Simulation summary

copper (Fm-3m), S<sub>Cu</sub>, 108-atom host supercell / r2SCAN / Bader charge of S: -0.75 e / shortest S-Cu distance: 2.53 Å / coordination number of S: 12 / relaxation volume: 4.1 Å³ / isotropic value of the elastic dipole tensor: 4.2 eV
α-cristobalite SiO2(101) with 4.9 single silanols per nm², S atom (in Cl2HMoOS; bonded to H and Mo; accepting an H bond from O) of the adsorbed product of the step O-MoOCl3* + H2S → O-MoOCl2(SH)* + HCl (earlier: MoOCl4 binds at O-H and loses Cl as HCl), coverage 0.61 per nm² / r2SCAN on r2SCAN+rVV10 geometries (remark: the product may have lower forms) / Bader charge of S (ground state): -0.32 e / Bader charge of S (with the core hole, counting its charge): -0.24 e / adsorbate's gain of Bader electrons with the core hole (which overstates the charge transfer): 0.16
tungstenite (tungsten(IV) sulfide) (P6<sub>3</sub>/mmc), N<sub>S</sub>, 2H polytype, at the measured lattice, charge -1, atom: S with 3 W at 2.41 to 2.42 Å and 1 N at 2.76 Å, 2.8 Å from the defect / r2SCAN / Bader charge of S (ground state): -0.68 e / change in the Bader charge of S (from the perfect crystal): 0.01 e
amorphous Al<sub>2</sub>O<sub>3</sub> surface at a coverage of 7.2 OH per nm², S atom (in a molecule with no bond to the surface; bonded to 3 F) of intact adsorbed SF4, adsorption density 0.90 nm⁻² / r2SCAN on r2SCAN+rVV10 geometries (remark: one small patch, and a learned potential made the glass; the surface is metastable, as it has a lower form; partly dissociated, with a bond stretched by over 18%; at best metastable, as a reacted form is lower; less sure, as electrons probably drifted into a level that the hole pulls down; a charge-transfer final state, so the main line may lie higher) / Bader charge of S (with the core hole, counting its charge): 2.19 e / adsorbate's gain of Bader electrons with the core hole (which overstates the charge transfer): 0.55
2H-moly disulfide (P6<sub>3</sub>/mmc), H<sub>i</sub>, 2H polytype, at the measured lattice, charge -1, atom: S with 3 Mo at 2.39 to 2.41 Å, 4.5 Å from the defect / r2SCAN / Bader charge of S (ground state): -0.65 e / change in the Bader charge of S (from the perfect crystal): -0.03 e
bare NiAl(110), S atom (bonded to 2 H, and to Ni of the surface) of intact adsorbed H2S, coverage 1.08 per nm² / r2SCAN on r2SCAN+rVV10 geometries / Bader charge of S (ground state): 0.04 e / Bader charge of S (with the core hole, counting its charge): -0.16 e / adsorbate's gain of Bader electrons with the core hole (which overstates the charge transfer): 0.67
zinc monoxide, S<sub>O</sub>-Vac<sub>O</sub>, charge 0, atom: S with 4 Zn at 2.24 to 2.27 Å, part of the defect / r2SCAN / Bader charge of S (ground state): -0.97 e
MoSi2 (I4/mmm), S on Si's site at the stacking fault on (110), with a shift of 1/4[1-11] / r2SCAN / Bader charge of S (on the site nearest the fault plane): -0.90 e / distance from S to its nearest atom (on the site nearest the fault plane): 2.488 Å / Bader charge of S (far from the fault): -0.88 e / distance from S to its nearest atom (far from the fault): 2.545 Å / relaxation volume (far from the fault): 1.0 Å³